First-principles data

Formula & Symmetry & System & Functional & Result \\
\hline
cubic strontium fluoride & - & - & HSE & theoretical band gap 9.03 eV \\
Al$_2$Ba$_2$S$_5$ & C2/c, No. 15 & (1 0 0) slab & r²SCAN & IP 5.67 eV \\